DFT results

formula, space group, system, method, remark, result
amorphous SiO2 with 4.1 OH/nm², -, "(2,4-dimethylpentadienyl)(ethylcyclopentadienyl)ruthenium adsorbed, in-plane cell area 1.45 nm²", transition-state theory on rev-vdW-DF2//r2SCAN+rVV10, not checked against measurements; one patch of a glass that a learned potential made; the slab has a lower form, Arrhenius activation energy for molecular desorption (250 °C) 0.99 eV; log10 of the molecular desorption rate constant in s⁻¹ at 150 °C 6.4; log10 of the molecular desorption rate constant in s⁻¹ at 250 °C 8.6; log10 of the molecular desorption rate constant in s⁻¹ at 350 °C 10.2; log10 of the molecular desorption rate constant in s⁻¹ at 450 °C 11.2
amorphous SiOCN containing 11 atomic percent hydrogen (modeled as Si40O40N18C10H14), -, "reaction Si-N + H2O → Si-OH + H-N of one molecule with one Si-N bond, averaged over 3 representative bonds", PBE0-D3(BJ) on r2SCAN+rVV10 geometries, "barely checked against measurements; the glass is a bond-switching model; probably about 0.2 eV too low, to judge by coupled cluster on molecules; at some sites the attacked bond doesn't fully break; at some sites it includes a lasting rearrangement of the glass; at some sites a higher saddle may lie on the way", relative TS energy ΔETS (w.r.t. the gas-phase reactant and guest-free glass) 1.50 eV
gas-phase dissociative ionization e⁻ + GaCl2(OPh) → GaCl(OPh) + Cl⁺ + 2 e⁻, -, -, PBE0-D3(BJ)//ωB97X-D3(BJ), not checked against measurements, thermochemical threshold Eth(0 K) 17.05 eV
amorphous Al2O3 with 7.2 OH per nm², -, "reaction MoCl5 → MoCl4* + Cl* at a full inhibitor layer of dichlorodimethylsilane (bound by SiMe2Cl2 + H* → SiC2H6Cl* + HCl; 3.6 per nm²), less one molecule per cell,, 1.11 nm² cell, gas at 10 Pa", transition-state theory on r2SCAN+rVV10, "not checked against measurements; in the adsorbed product the ligand only bridges to the surface; one patch of a glass that a learned potential made; the product can fall back, so it assumes a further step that takes 1 s; the slab has a lower form; with estimated vibrations", "log10 of the site-normalised net rate (s⁻¹) at 250 °C, parallel reactions not considered -14.2; log10 of the site-normalised net rate (s⁻¹) at 400 °C, parallel reactions not considered -14.1; log10 of the site-normalised net rate (s⁻¹) at 550 °C, parallel reactions not considered -14.1"
reaction Ru(CH3)Cp(CO)2* → Ru(CH3)Cp(CO)* + CO* on Ru(0001), -, -, optB88-vdW//rev-vdW-DF2, this method puts whole depositions too far uphill, "reaction energy E_rxn, non-interacting separate adsorbates -0.54 eV"
gaseous GaH3(SMe2), -, name: (dimethyl sulfide)trihydridogallium, binary-encounter-Bethe (BEB) theory on Hartree-Fock orbitals with an ωB97M-V threshold, not checked against measurements, total electron ionization cross section at 70 eV 13.3 Å²; total electron ionization cross section at 100 eV 12.8 Å²; total electron ionization cross section at 200 eV 10.1 Å²; total electron ionization cross section at 500 eV 5.98 Å²; total electron ionization cross section at 1000 eV 3.69 Å²
gaseous Hf(OEt)3, -, name: triethoxohafnium, r2SCAN-D4//ωB97X-D3(BJ), not checked against measurements, ionization energy without geometry relaxation 6.22 eV; first adiabatic ionization energy 5.83 eV; VEA 0.19 eV; EA_ad 0.22 eV; vertical electron detachment energy of the anion 0.28 eV
interstitial C solute at the symmetric tilt grain boundary of C11b WSi2 with boundary plane (103) and tilt axis [010], -, one solute per 1.00 nm² of boundary area, r²SCAN, not checked against measurements, "Rice-Wang strengthening energy per solute atom (positive = strengthening, negative = embrittling), solute in its most stable site on either fracture surface -2.18 eV; ΔW_sep (solute at its lowest-energy fracture-surface site) -0.35 J/m2; free-surface segregation energy ΔE_seg^FS in WSi2, relative to the solute on an interstitial bulk site, for the most stable site on either fracture surface (negative = segregation favored) -5.03 eV"
planar-constrained hexagonal h-AlN with 4.17% of the cations replaced by B, -, "lattice-matched in plane to wurtzite (0001), biaxially strained by +3%, one SQS supercell (Al46B2N48)", r2SCAN+rVV10, not checked against measurements, lattice constant a 3.175 Å; unit-cell parameter c 4.308 Å
bare Cu(111) versus amorphous SiO2 with 4.1 OH per nm², -, "initial uptake of Hf(NO3)4 after the inhibitor acetic acid (100 Pa; a layer with a one-molecule gap in each cell wherever it stays), precursor at 10 Pa", transition-state theory on r2SCAN+rVV10 (no better than guessing on published processes), "this method missed its lab check on sticking probabilities; first steps on ideal surfaces, not a film's selectivity; one patch of a glass that a learned potential made; the slab has a lower form; this approach missed its lab check on selectivity; uptake on Cu(111) is rough", log10(R_Cu(111)/R_SiO2) for uptake at 250 °C 1.4
step in which adsorbed CoCl2 and adsorbed Al react to give adsorbed AlCl and adsorbed CoCl on Co(0001), -, -, rev-vdW-DF2, "the saddle has no imaginary mode on a rigid slab; the saddle is only one stage's, and another may be higher; DFT didn't follow the whole path", cobalt-chlorine distance in the activated complex (bond being broken) 2.20 Å; forming Cl-Al bond distance at the TS 2.90 Å; net Bader charge of the adsorbate at the transition state 0.30 e; E_ZPE(TS) − E_ZPE(IS) -0.01 eV
IrO2, P42/mnm, "interstitial F diffusion, along the fastest direction [001], p(F2) = 1 bar, assuming a dilute solution and no compound formation", r2SCAN + harmonic transition-state theory, not checked against measurements, log₁₀ of the permeability Φ (atoms m⁻¹ s⁻¹) at 100 °C -12.4; log₁₀ of the permeability Φ (atoms m⁻¹ s⁻¹) at 400 °C 1.3; log₁₀ of the permeability Φ (atoms m⁻¹ s⁻¹) at 800 °C 7.7